Computed values

1. ThGaSi (No. 119), (100) surface, 6.2 Å film: r2SCAN meta-GGA theoretical band gap 0.0 eV